Computed values

According to DFT-r2SCAN, Y₄Mg₃Co (No. 123) has an interband ε2 (3 eV) of 9.9 and an interband ε2 (5 eV) of 5.5.